DFT results

Task: estimate the r2SCAN, against HSE06's band edges result for Cr on Si's site in SrSiO3 [Pm-3m].
Answer: defect's donor level, below the conduction-band bottom 3.89 eV, defect's acceptor level, above the valence-band top 1.48 eV and defect's deepest level, from the nearer band edge 1.48 eV